{"compound": "gaseous BiI", "system": "name: bismuth monoiodide", "method": "binary-encounter-Bethe (BEB) theory on G0W0 levels//ωB97X-D3(BJ)", "remark": "not checked against measurements", "total ionisation cross section σ_ion for 70 eV electrons [Å²]": 10.9, "total ionisation cross section σ_ion for 100 eV electrons [Å²]": 9.69, "total ionisation cross section σ_ion for 200 eV electrons [Å²]": 6.78, "total ionisation cross section σ_ion for 500 eV electrons [Å²]": 3.62, "total ionisation cross section σ_ion for 1000 eV electrons [Å²]": 2.11}
{"compound": "gaseous iBu", "system": "name: isobutyl radical", "method": "binary-encounter-Bethe (BEB) theory on G0W0 levels//ωB97X-D3(BJ)", "remark": "not checked against measurements", "total ionisation cross section σ_ion for 70 eV electrons [Å²]": 11.9, "total ionisation cross section σ_ion for 100 eV electrons [Å²]": 11.5, "total ionisation cross section σ_ion for 200 eV electrons [Å²]": 8.98, "total ionisation cross section σ_ion for 500 eV electrons [Å²]": 5.21, "total ionisation cross section σ_ion for 1000 eV electrons [Å²]": 3.14}
{"compound": "gaseous NbPhCl4", "system": "name: tetrachloro(phenyl)niobium", "method": "binary-encounter-Bethe (BEB) theory on Hartree-Fock orbitals with an ωB97M-V threshold", "remark": "not checked against measurements", "total ionisation cross section σ_ion for 70 eV electrons [Å²]": 27.4, "total ionisation cross section σ_ion for 100 eV electrons [Å²]": 26.6, "total ionisation cross section σ_ion for 200 eV electrons [Å²]": 21.0, "total ionisation cross section σ_ion for 500 eV electrons [Å²]": 12.3, "total ionisation cross section σ_ion for 1000 eV electrons [Å²]": 7.42}
{"compound": "gaseous IrCl(PF3)2", "system": "name: chlorobis(trifluorophosphine)iridium", "method": "binary-encounter-Bethe (BEB) theory on G0W0 levels//ωB97X-D3(BJ)", "remark": "not checked against measurements", "total ionisation cross section σ_ion for 70 eV electrons [Å²]": 20.4, "total ionisation cross section σ_ion for 100 eV electrons [Å²]": 20.8, "total ionisation cross section σ_ion for 200 eV electrons [Å²]": 17.9, "total ionisation cross section σ_ion for 500 eV electrons [Å²]": 11.3, "total ionisation cross section σ_ion for 1000 eV electrons [Å²]": 7.03}